| Compound | Symmetry | System | Method | Remark | Result |
|---|---|---|---|---|---|
| NiPt3Ge2 | Pmc21 | - | r2SCAN meta-GGA | - | Debye temperature derived from elastic moduli 215.0 K |
| Co3PdNi3 | I4mm | - | DFT (PBEsol) | without LO-TO splitting | highest phonon wavenumber at q = 0 (without LO–TO splitting) 280 cm^-1 |
| tetragonal ScRhCuSi₂ | I4̄m2 | neutral Si-on-Cu antisite, 25-atom cell | vdW-DF-C09 | - | DOS near EF (about ±0.4 eV) 0.496 states/eV per atom |
| triclinic Ag₂PdSnF₈ | P1̄ | (110)-oriented surface, 3.7 Å film | HSEsol | - | electron affinity χ 4.68 eV |